First-principles data

Mg4Ni [I4/m] | revTPSS | magnetic moment 0.0 Bohr magnetons per atom